Computed values

Calculations on Zn<sub>2</sub>SeTe (Pm) (-0.75% (001) biaxial strain) with Stillinger-Weber (force field) yield an E(ε) − E(0) of 1.275 meV per atom and an average in-plane normal stress (+ tensile, − compressive) of -1.076 GPa. With PBE, we obtain for OsPtLi<sub>2</sub>O<sub>6</sub> (R-3) (-3% (0001) biaxial strain) (remark: doubtful) an E(ε) − E(0) of 13.68 meV per atom. With PBE, we obtain for Hg<sub>4</sub>K<sub>3</sub>CsSb<sub>4</sub> (P2/m) (+4.5% strain along [100], no Poisson relaxation) (remark: doubtful) an E(ε) − E(0) of 11.67 meV per atom. Calculations on Sn<sub>5</sub>Ge<sub>5</sub>Si<sub>6</sub> (Cm) (+0.75% (001) biaxial strain) with PBEsol yield an E(ε) − E(0) of 0.987 meV per atom and an average in-plane normal stress (+ tensile, − compressive) of 0.895 GPa.